First-principles data

compound; system; functional; remark; thermochemical onset at 0 K [eV]
gas-phase dissociative electron attachment e⁻ + EtCpH → C7H9 (SMILES C[CH]C1=CC=CC1) + H⁻; parent molecule: 1-ethylcyclopentadiene; r²SCAN-D4//ωB97X-D3(BJ); not checked against measurements; 2.34